r²SCAN gives RbFe12Co14Ga4 (Cmcm) (remark: the magnetic order is undecided) a largest atomic moment of 3.08 μB, a magnetisation of 1.63 T, a size of the spin polarisation at Fermi level of 20 % and a lead of parallel spins over the best other order of 0.0 meV per magnetic atom.